Compound; Symmetry; System; Theory; Remark; Electron effective mass [mₑ]; observed
tetragonal O3PbV; -; -; GGA-PBEsol; doubtful: the gap is so narrow that the bands may be inverted; 2.92; -
Pb2SnTiO6; P4mm; -; GGA-PBEsol; -; 0.48; -
N8PbSi5; I-4; -; GFN1-xTB (tight binding); -; 0.94; -
Ba3O9Ti2Zr; Cmm2; +1.6% (100) biaxial strain, out-of-plane dimension fixed; GGA-PBEsol; -; 0.64; -
In2Ge2O7; Fd-3m; +2.4% biaxial strain in the (001) plane; r²SCAN; -; 0.20; -
W2Mo2S3Se5; P3m1; +1.5% biaxial strain in the (0001) plane; PBE+D3(BJ); -; 0.72; -
NbVS5; Pmn21; -; PBE+U; -; 0.76; -
barium titanate; I4/m; (001)-plane biaxial strain: +2%; GGA-PBE; doubtful; 3.41; unstrained BaTiO3 (phase not stated): electron mass = 10 m_e (smallest effective mass, slightly oxygen-deficient)
ordered In0.5Ga0.5S; P-6m2; -; r2SCAN+D3(BJ); -; 0.19; -
molybdenum disulfide; -; two-dimensional structure, ε = +1% along the shortest lattice translation, zero transverse strain; GGA-PBEsol; -; 0.43; -
MgN8Si2Sn2Zn3; C2; +2.4% strain along the [100] axis, no transverse cell relaxation; GGA-PBE; -; 0.18; -
Ba2O6SnTi; P4/mmm; (001)-plane biaxial strain: +1%; LDA; -; 0.27; -
In2SiF6; Fm-3m; -; LDA; -; 0.46; -
C2CuO6Sb; R-3; under 1.5 GPa pressure; GGA-PBEsol; doubtful; 1.65; -
MgO3Zn2; P3m1; +1.5% (10-10) biaxial strain, out-of-plane dimension fixed; GGA-PBEsol; -; 0.21; -
O6ScY3; R3; -; GGA-PBE; -; 1.28; -
STeW; Cm; -2.4% strain along the [100] axis, no transverse cell relaxation; PBE+D3(BJ); doubtful; 0.52; -
BaO6PbSn2; P4/mmm; -; PBEsol+U; -; 0.20; -
scandium tantalate; P-4m2; keeping the YTaO4 lattice; GGA-PBEsol; doubtful; 0.66; -
Al3Ga2InSb6; Pm; -; GGA-PBEsol; -; 0.04; -
ScInAlN3; Imm2; +2.4% uniaxial strain along [001], other dimensions held; GGA-PBEsol; -; 0.52; -
MoS2Se2W; Pm; (001)-plane biaxial strain: -1%; r²SCAN; -; 0.54; -
hafnium silicate; F-43m; -; r²SCAN; -; 0.64; -
cuprous chromite; C2/m; (001)-plane biaxial strain: +1%; mBJ; doubtful: the k-points may have missed a band edge, or a crossing of bands; 2.34; -